{"formula": "In2Si2O7", "sg": "No. 12", "case": "substitutional Rh on the In site (Rh_In), 1 out of 8", "xc": "BLYP", "remark": "doubtful: it includes the strain energy of another functional's geometry", "substitution energy [eV]": 2.6}
{"formula": "In2AsSb", "sg": "I-42d", "case": "P substituting for As, 1 in 8", "xc": "LDA", "remark": "doubtful: it includes the strain energy of another functional's geometry", "substitution energy [eV]": 0.0}
{"formula": "MgRh2In", "sg": "Fm-3m", "case": "Pt substituting for Rh, 1 in 16", "xc": "r2SCAN+rVV10", "remark": "doubtful: it includes the strain energy of another functional's geometry", "substitution energy [eV]": -0.5}
{"formula": "HfMnPd6", "sg": "No. 123", "case": "substitutional Pt on the Pd site (Pt_Pd) (next to 4 Hf and 8 Pd), 1 out of 24", "xc": "MACE-MPA-0 (machine-learned potential)", "substitution energy [eV]": -0.3}